In3NO3 (R-3m, no. 166) was studied in DFT (PBEsol), where its energy of formation equals -1.14 eV per atom.
BiGaTe3 (Cmc21) was studied in r²SCAN+D3(BJ), where its energy of formation equals -0.30 eV per atom.